DFT results

Np3P4 (I-43d, No. 220)
functional: r2SCAN
net magnetic moment μ: 1.29 Bohr magnetons per atom

RbAg2MoBr8 (P-1, No. 2)
functional: r2SCAN+U+rVV10
net magnetic moment μ: 0.19 Bohr magnetons per atom

C8H12FeN2O4S (Pmc21)
functional: r2SCAN+rVV10
net magnetic moment μ: 0.00 Bohr magnetons per atom

Fe3V2W(PO4)6 (R3, No. 146)
functional: r2SCAN+U
net magnetic moment μ: 0.11 Bohr magnetons per atom

Sr3OsN3 (Cmcm, No. 63)
functional: r2SCAN
net magnetic moment μ: 0.00 Bohr magnetons per atom

CuCd(SeO3)2 (P2_1/c, No. 14)
functional: r2SCAN
net magnetic moment μ: 0.00 Bohr magnetons per atom

ScTiZn2 (Fm-3m, No. 225)
functional: r2SCAN
net magnetic moment μ: 0.00 Bohr magnetons per atom

Zn4FeSe5 (Cm, No. 8)
functional: r2SCAN
net magnetic moment μ: 0.00 Bohr magnetons per atom

Cs4MnSbCl12 (P4/mmm)
functional: r2SCAN+U+rVV10
net magnetic moment μ: 0.00 Bohr magnetons per atom

HfMn6GaGe5 (P6mm, No. 183)
functional: r2SCAN
net magnetic moment μ: 0.00 Bohr magnetons per atom

Hf3Co2Rh (Cmmm, No. 65)
functional: r2SCAN
net magnetic moment μ: 0.43 Bohr magnetons per atom

Ni7Rh3 (C2/m, No. 12)
functional: r2SCAN
net magnetic moment μ: 0.88 Bohr magnetons per atom

SrGdF5 (C2/c, No. 15)
functional: r2SCAN
net magnetic moment μ: 0.00 Bohr magnetons per atom

VRh6Ge (P4/mmm, No. 123)
functional: r2SCAN
net magnetic moment μ: 0.00 Bohr magnetons per atom

Ca5Y (P2/m, No. 10)
functional: r2SCAN
net magnetic moment μ: 0.00 Bohr magnetons per atom

Mo2MnB2 (P4/mbm, No. 127)
functional: r2SCAN
net magnetic moment μ: 0.00 Bohr magnetons per atom